DFT results

DFT-r2SCAN run on orthorhombic Al1 As1 Ga1 Sb1 (Pmc2₁, no. 26), (010) face, d_slab = 7.2 Å finished: conduction band minimum below the vacuum level = 4.09 eV
r2SCAN+D3(BJ)-ATM+SOC run on monoclinic Pt2 S1 Te3 (C2/m, no. 12), free-standing 2D crystal, layer number N = 1 finished: conduction band minimum below the vacuum level = 4.32 eV
HISS run on monoclinic BaLa₂SnO₆ (barium lanthanum tin oxide) (P2₁/c, no. 14), (001) face, d_slab = 8.7 Å finished: conduction band minimum below the vacuum level = 0.80 eV
DFT-PBEsol run on monoclinic Ga1 In3 P1 Sb3 (Cm, no. 8), (010) face, d_slab = 6.6 Å finished: conduction band minimum below the vacuum level = 4.59 eV
LDA+U run on VOCl (Pmmn), sheet, 1 layer finished: conduction band minimum below the vacuum level = 5.20 eV
DFT-PBEsol run on SrMg2CrN4 (Pmn21), (110) surface, 8.8 Å film finished: conduction band minimum below the vacuum level = 1.26 eV
r2SCAN+D3(BJ) run on AlTe (C2/m), sheet, 1 layer finished: conduction band minimum below the vacuum level = 3.04 eV
r2SCAN+D3(BJ) run on Ca2NH (Fd-3m), (001) surface, 12.5 Å film finished: conduction band minimum below the vacuum level = 1.26 eV
DFT-HSE06 run on AlSiP3 (Pnma), (001) surface, 6.1 Å film finished: conduction band minimum below the vacuum level = 3.74 eV
TASK run on monoclinic Co1 I1 Te1 (P2₁/m, no. 11), free-standing 2D crystal, layer number N = 1 finished: conduction band minimum below the vacuum level = 3.92 eV
DFT-r2SCAN run on chalcopyrite AgInSe2 (I-42d), (110) surface, 6.4 Å film finished: conduction band minimum below the vacuum level = 4.16 eV
HSE03 run on rhombohedral Mg₂HgZn₂Se₅ (magnesium mercury zinc selenide) (R3m, no. 160), (11-20) face, d_slab = 6.2 Å finished: conduction band minimum below the vacuum level = 3.68 eV
DFT (LDA) run on Cs2Se (Fdd2), (010) surface, 14.4 Å film finished: conduction band minimum below the vacuum level = 1.27 eV
MS0 run on monoclinic S1 Sb6 Te8 (Cm, no. 8), free-standing 2D crystal, layer number N = 1 (remark: doubtful) finished: conduction band minimum below the vacuum level = 4.44 eV
r2SCAN+D3(BJ) run on monoclinic SrYCuS₃ (strontium yttrium copper sulfide) (P2₁/m, no. 11), (010) face, d_slab = 7.7 Å finished: conduction band minimum below the vacuum level = 2.83 eV
DFT-r2SCAN run on orthorhombic V₂TiO₅ (vanadium titanium oxide) (Cmcm, no. 63), (010) face, d_slab = 9.6 Å finished: conduction band minimum below the vacuum level = 4.20 eV